Calculated properties

Crystal  Space group  Case  Theory  net magnetization [μB per atom]  observed
Cu3Au-type Ni$_{3}$Pt  -  -  DFT-PBE  0.61  saturation moment per atom 0.38 μB (Cu3Au type (L1_2), ordered, annealed, ordered; extrapolated to 0 K)
CoRhAl  P3m1  (11-20) surface, 5.4 Å film  AM05  0.59  -